Computed values

Compound; Space group; Theory; Result
trigonal Y3P2Te; P-3m1; r²SCAN; Te 5p-band center vs. EF (occupied states) -3.91 eV
hexagonal Sr2Zn2Sb2O; P6_3/mmc; r²SCAN; "average QTAIM charge of Sr 1.49 e; average QTAIM charge of Zn 0.45 e; average QTAIM charge of Sb -1.23 e; average QTAIM charge of O -1.41 e"
monoclinic TiSbTe4; C2/m; r2SCAN+rVV10; resistivity–mean free path product along the worst axis 38.7 ×10⁻¹⁶ Ω m²
monoclinic Ce4ReBr5; C2/m; r2SCAN+U; density of electronic states at εF 0.34 per eV per atom